Within PBE, the (100) surface of costibite CoSbS (space group Pmn21) (9.1 Å film) is found to have a surface energy of 1.02 J/m². a (100)-oriented Ca2Sb surface (space group I4/mmm, tetragonal) (9.4 Å film) was studied in PBEsol, where its surface energy equals 0.66 J/m². a (001)-oriented B20 nickel monosilicide surface (9.0 Å film) was studied in SevenNet-l3i5 (machine-learned potential), where its surface energy equals 0.77 J/m². The (100) surface of HfSnO4 (space group Cmmm) (13.4 Å film) was studied in MACE-MPA-0 (machine-learned potential), where its surface energy equals 0.87 J/m². Within PBE, a (11-20)-oriented Ca2NI surface (space group R-3m, rhombohedral) (3.8 Å film) (remark: doubtful: it includes the strain energy of another functional's geometry) is found to have a surface energy of 0.33 J/m². Within PBE, a (110)-oriented c-boron phosphide surface (6.4 Å film) is found to have a surface energy of 1.93 J/m². a (11-20)-oriented GaAlPSb surface (space group P3m1, trigonal) (8.2 Å film) was studied in PBEsol, where its surface energy equals 0.46 J/m². a (110)-oriented γ-TiCu surface (space group P4/nmm, tetragonal) (6.6 Å film) was studied in PBE, where its surface energy equals 1.84 J/m². Within LDA, a (001)-oriented TiAl4 surface (space group Immm, orthorhombic) (7.0 Å film) (remark: doubtful: it includes the strain energy of another functional's geometry) is found to have a surface energy of 1.54 J/m². In the lab, SiO2 (amorphous) shows a mean surface energy of 0.259 J/m² (296 K, surface enthalpy, dried precipitated silica gel, heat of solution calorimetry). Within PBE+D3(BJ), a (110) slab of stishovite (silica) (space group P4_2/mnm, tetragonal) (8.8 Å film) (remark: doubtful: it includes the strain energy of another functional's geometry) is found to have a surface energy of 1.85 J/m². Within SevenNet-l3i5 (machine-learned potential), a (010)-oriented Fe5Ni surface (space group Cmmm, orthorhombic) (6.0 Å film) is found to have a surface energy of 2.44 J/m². a (111)-oriented CuAl3 surface (space group Pm-3m, cubic) (11.2 Å film) was studied in PBE (remark: doubtful: it includes the strain energy of another functional's geometry), where its surface energy equals 0.77 J/m².